formula & symmetry & case & method & result \\
\hline
YPd$_2$Au$_8$ & - & thin (100)-oriented layer, thickness ≈ 7 Å, indices referred to the ordered cell, Li substituted for the outermost Au & DFT-PBEsol & average nearest-neighbour interatomic distance 2.712 Å; thickness t measured between outermost atomic centres 6.050 Å; d$_{NN}$ between a substituted site and the rest of the film 2.783 Å \\
Y$_2$SiSe & P4/mmm & - & r2SCAN+SOC & density of states N(E) averaged over approximately E$_F$ ± 0.4 eV 0.217 states/eV per atom \\